Calculated properties

hybrid DFT (HSE06) predicts that Mg on Hf's site next to Y on Hf's site in monoclinic HfO2 (P21/c) (in its lowest form at each charge) (remark: the pair may not be bound; not checked against measurements) has a lowest principal value of the force dipole tensor at defect charge q = -3, Fermi level at the top of the valence band (positive when it dilates the crystal) of 6.2 eV, a middle principal elastic dipole moment at charge -3, Fermi level at VBM (sign convention: positive expands the crystal) of 7.9 eV and a largest principal value of the elastic dipole tensor in charge state -3 with the Fermi level at the VBM (positive for lattice expansion) of 22.1 eV.
LDA on r²SCAN+rVV10 geometries gives a short-circuited capacitor of monoclinic P21/c Hf0.5Zr0.5O2 (001) between O-terminated IrO2(100) electrodes (8 cation planes thick, ordered alloy, clamped to the polar phase's lattice, twofold axis a along the polar phase's long axis, rutile IrO2 strained to fit the film, abrupt single-domain model) (remark: not checked against measurements) a magnitude of the out-of-plane electric field in the film of 1.3 MV/cm.
DFT (PBEsol) gives o-Hf0.5Zr0.5O2 (Pca2_1) anion-doped with S on 1.56% of the anion sublattice (0 GPa, Hf16Zr16O63S quasirandom supercell, single configuration, single domain, 1-axis on the long axis, 3-axis on the polarization vector as defined from cubic fluorite) (remark: not checked against measurements) a piezoelectric coefficient e33 of -1.48 C/m2, a piezoelectric coefficient e31 of -1.51 C/m2, a piezoelectric coefficient e32 of -1.59 C/m2, a piezoelectric coefficient e15 of -0.24 C/m2 and a piezoelectric coefficient e24 of 0.76 C/m2.
RPBE//rev-vdW-DF2 predicts that the reaction Ru(Me-amd)2(CO)2* → Ru(Me-amd)(CO)2* + Me-amd* on Al-terminated RuAl(100) precovered with 1.9 CH3CH(CH2)CH3 per nm² (1.61 nm² cell, Me-amd: N,N'-dimethylacetamidinate) (remark: the barrier may be far too high, as the path may not begin at the reactant's lowest pose; DFT didn't follow the whole path) has a transition-state level on the energy profile, with the gas-phase reactant as zero of 1.15 eV.